First-principles data

Compound; Space group; System; Functional; E_strained − E_unstrained [meV per atom]; ⟨σ_∥⟩ (tension positive) [GPa]
Ni6As2P; P-6; +1.5% biaxial strain in the (0001) plane; SevenNet-l3i5 (machine-learned potential); 0.402; -0.013